{"formula": "MnCr₃P₆Te₂O₂₄", "sg": "P1, #1", "xc": "r²SCAN+U", "Mn spin moment magnitude (with SOC) [μB]": 4.02, "total ms (with SOC) [μB per formula unit]": 7.01}